We ran r²SCAN+U on PrFeGe2O7 [P21/c] and found that its germanium 4p occupation number per atom is 1.0, its mean energy of the filled germanium 4p states measured from the valence band edge is -4.04 eV, its oxygen 2p occupation number per atom is 5.0 and its mean energy of the filled oxygen 2p states measured from the valence band edge is -2.41 eV.

When KHfS3 [C2/c] is calculated with r²SCAN+rVV10, the potassium 3p occupation number per atom is 6.0, the mean energy of the filled potassium 3p states measured from the valence band edge is -13.05 eV, the hafnium 5d occupation number per atom is 2.6, the sulfur 3p occupation number per atom is 4.7 and the mean energy of the filled sulfur 3p states measured from the valence band edge is -2.25 eV.